Calculated properties

Q: What does rev-vdW-DF2 give for NH₂ adsorbed on Co/Si-terminated CoSi₂(110) (slab area 1.21 × 10⁻¹⁴ cm² per cell) (remark: not checked against measurements)?
A: The integral formation energy per adsorbate at 13.2 nm⁻², NH₃(g)/H₂(g) references is -0.28 eV.

Task: estimate the r2SCAN+rVV10//rev-vdW-DF2 result for Si-terminated tetragonal WSi₂(112) with an adlayer of I atoms (slab area 1.24 × 10⁻¹⁴ cm² per cell) (remark: not checked against measurements; the surface itself rearranges).
Answer: ΔEf per adsorbate at 5.6 nm^-2 vs. I2(g), mean -1.52 eV, ΔEf per adsorbate at 6.4 nm^-2 vs. I2(g), mean -1.40 eV, ΔEf per adsorbate at 7.2 nm^-2 vs. I2(g), mean -1.31 eV, ΔEf per adsorbate at 8.0 nm^-2 vs. I2(g), mean -1.19 eV, ΔEf per adsorbate at 8.8 nm^-2 vs. I2(g), mean -0.97 eV and ΔEf per adsorbate at 9.6 nm^-2 vs. I2(g), mean -0.80 eV